Simulation summary

BaSrCoNiO5 in Pmmm was studied in DFT-LDA, where its DOS within ~0.2 eV of EF equals 0.766 states/eV per atom, its degree of spin polarisation around EF equals -75.78 % and its largest local magnetic moment (spin contribution) equals 1.968 Bohr magnetons. Within DFT (PBE), K2NCl in P-6m2 is found to have a DOS within ~0.2 eV of EF of 0.747 states/eV per atom.